First-principles data

When Sc-doped wurtzite GaN with Sc on 8.33% of cation sites (film orientation (0001), -3% biaxial strain, Ga44Sc4N48 simulation cell, one quasi-random structure) is calculated with PBEsol (remark: the same calculation in r2SCAN+rVV10 missed its lab check), the optical dielectric constant normal to the c-axis is 5.77 and the electronic dielectric constant along [0001] is 6.16.
We ran PBEsol on wurtzite GaN with Zn on 16.7% of the cation sites and Si on 16.7% of the cation sites (stress-free, one quasi-random Ga32Zn8Si8N48 cell) (remark: the same calculation in r2SCAN+rVV10 missed its lab check) and found that its optical dielectric constant normal to the c-axis is 5.79 and its electronic dielectric constant along [0001] is 6.00.
When wurtzite AlN with Ca on 12.5% of the cation sites and Si on 12.5% of the cation sites (stress-free, one quasi-random Al36Ca6Si6N48 cell) is calculated with r2SCAN (remark: the same calculation in r2SCAN+rVV10 missed its lab check), the optical dielectric constant normal to the c-axis is 4.41 and the electronic dielectric constant along [0001] is 4.53.
We ran r2SCAN on B4 Al0.83Sc0.17N with 2.08% cation deficiency and 2.08% nitrogen deficiency in the form of charge-compensating vacancies (zero pressure, one Al39Sc8N47 SQS) (remark: the same calculation in r2SCAN+rVV10 missed its lab check) and found that its optical dielectric constant normal to the c-axis is 4.66 and its electronic dielectric constant along [0001] is 4.86.
We ran r2SCAN on wurtzite Al0.67Sc0.33N with 12.5% Zn on the cation sublattice compensated by V_N on 4.17% of N sites (zero pressure, one Al26Sc16Zn6N46 SQS) (remark: the same calculation in r2SCAN+rVV10 missed its lab check) and found that its optical dielectric constant normal to the c-axis is 5.23 and its electronic dielectric constant along [0001] is 5.57.
We ran LDA on wurtzite GaN with Sr on 4.17% of the cation sites and Sn on 4.17% of the cation sites (stress-free, one quasi-random Ga44Sr2Sn2N48 cell) (remark: the same calculation in r2SCAN+rVV10 missed its lab check) and found that its optical dielectric constant normal to the c-axis is 5.93 and its electronic dielectric constant along [0001] is 6.09.
We ran PBEsol on Lu-doped wurtzite GaN with Lu on 8.33% of cation sites (film orientation (0001), -1% biaxial strain, Ga44Lu4N48 simulation cell, one quasi-random structure) (remark: the same calculation in r2SCAN+rVV10 missed its lab check) and found that its optical dielectric constant normal to the c-axis is 5.93 and its electronic dielectric constant along [0001] is 6.18.
We ran HSE06 on B-doped wurtzite GaN with B on 8.33% of cation sites (zero pressure, one Ga44B4N48 SQS) (remark: the same calculation in r2SCAN+rVV10 missed its lab check) and found that its optical dielectric constant normal to the c-axis is 5.09 and its electronic dielectric constant along [0001] is 5.24.
We ran PBEsol on Y-doped wurtzite Al0.75Sc0.25N with Y on 8.33% of cation sites (film orientation (0001), -3% biaxial strain, Al32Sc12Y4N48 simulation cell, one quasi-random structure) (remark: the same calculation in r2SCAN+rVV10 missed its lab check) and found that its optical dielectric constant normal to the c-axis is 5.49 and its electronic dielectric constant along [0001] is 5.67.
When Nd-doped wurtzite GaN with Nd on 8.33% of cation sites (zero pressure, one Ga44Nd4N48 SQS) is calculated with r2SCAN+rVV10 (remark: this method missed its lab check), the optical dielectric constant normal to the c-axis is 5.76 and the electronic dielectric constant along [0001] is 5.89.
When wurtzite GaN with Mg on 8.33% of the cation sites and Nb on 4.17% of the cation sites (stress-free, one quasi-random Ga42Mg4Nb2N48 cell) is calculated with LDA (remark: the same calculation in r2SCAN+rVV10 missed its lab check), the optical dielectric constant normal to the c-axis is 5.83 and the electronic dielectric constant along [0001] is 6.04.
When Lu-doped wurtzite Ga0.75Sc0.25N with Lu on 8.33% of cation sites (zero pressure, one Ga32Sc12Lu4N48 SQS) is calculated with HSE06 (remark: the same calculation in r2SCAN+rVV10 missed its lab check), the optical dielectric constant normal to the c-axis is 5.38 and the electronic dielectric constant along [0001] is 5.52.
We ran HSE06 on Y-doped wurtzite Al0.75Sc0.25N with Y on 8.33% of cation sites (zero pressure, one Al32Sc12Y4N48 SQS) (remark: the same calculation in r2SCAN+rVV10 missed its lab check) and found that its optical dielectric constant normal to the c-axis is 4.79 and its electronic dielectric constant along [0001] is 4.97.
We ran LDA on w-ZnO ((0001) layer biaxially strained by +2%) (remark: the same calculation in r2SCAN+rVV10 missed its lab check) and found that its optical dielectric constant normal to the c-axis is 5.10 and its electronic dielectric constant along [0001] is 5.06.
When Ga-doped wurtzite Al0.75Sc0.25N with Ga on 16.7% of cation sites (film orientation (0001), +1% biaxial strain, Al28Sc12Ga8N48 simulation cell, one quasi-random structure) is calculated with r2SCAN+rVV10 (remark: this method missed its lab check), the optical dielectric constant normal to the c-axis is 5.00 and the electronic dielectric constant along [0001] is 5.21.
We ran r2SCAN on La-doped wurtzite Al0.75Sc0.25N with La on 16.7% of cation sites (film orientation (0001), -1% biaxial strain, Al28Sc12La8N48 simulation cell, one quasi-random structure) (remark: the same calculation in r2SCAN+rVV10 missed its lab check) and found that its optical dielectric constant normal to the c-axis is 5.66 and its electronic dielectric constant along [0001] is 5.77.
We ran r2SCAN+rVV10 on Cr-doped wurtzite AlN with Cr on 4.17% of cation sites (zero pressure, one Al46Cr2N48 SQS) (remark: this method missed its lab check) and found that its optical dielectric constant normal to the c-axis is 4.42 and its electronic dielectric constant along [0001] is 4.61.
We ran r2SCAN on Dy-doped wurtzite GaN with Dy on 16.7% of cation sites (zero pressure, one Ga40Dy8N48 SQS) (remark: the same calculation in r2SCAN+rVV10 missed its lab check) and found that its optical dielectric constant normal to the c-axis is 5.78 and its electronic dielectric constant along [0001] is 5.89.
When wurtzite GaN alloyed with Mg at 2.08% of the metal sites and O at 2.08% of the non-metal sites (zero pressure, one Ga47MgN47O SQS) is calculated with r2SCAN (remark: the same calculation in r2SCAN+rVV10 missed its lab check), the optical dielectric constant normal to the c-axis is 5.33 and the electronic dielectric constant along [0001] is 5.48.
We ran r2SCAN on wurtzite AlN with B on 8.33% of the cation sites and Y on 8.33% of the cation sites (stress-free, one quasi-random Al40B4Y4N48 cell) (remark: the same calculation in r2SCAN+rVV10 missed its lab check) and found that its optical dielectric constant normal to the c-axis is 4.57 and its electronic dielectric constant along [0001] is 4.67.
We ran PBEsol on wurtzite-type AlN with beryllium substituted on 25% and tin on 25% of the cation sites (zero pressure, one Al24Be12Sn12N48 SQS) (remark: the same calculation in r2SCAN+rVV10 missed its lab check) and found that its optical dielectric constant normal to the c-axis is 5.66 and its electronic dielectric constant along [0001] is 5.90.
We ran PBEsol on Y-doped wurtzite AlN with Y on 16.7% of cation sites (film orientation (0001), -3% biaxial strain, Al40Y8N48 simulation cell, one quasi-random structure) (remark: the same calculation in r2SCAN+rVV10 missed its lab check) and found that its optical dielectric constant normal to the c-axis is 5.14 and its electronic dielectric constant along [0001] is 5.34.
When silicon-doped wurtzite Al0.75Sc0.25N (6.25% of the cation sites) with 2.08% compensating cation vacancies (film orientation (0001), -2% biaxial strain, Al32Sc12Si3N48 simulation cell, one quasi-random structure) is calculated with PBEsol (remark: the same calculation in r2SCAN+rVV10 missed its lab check), the optical dielectric constant normal to the c-axis is 5.19 and the electronic dielectric constant along [0001] is 5.47.
When wurtzite-type GaN with zinc substituted on 8.33% and titanium on 8.33% of the cation sites (zero pressure, one Ga40Zn4Ti4N48 SQS) is calculated with r2SCAN+rVV10 (remark: this method missed its lab check), the optical dielectric constant normal to the c-axis is 5.76 and the electronic dielectric constant along [0001] is 6.08.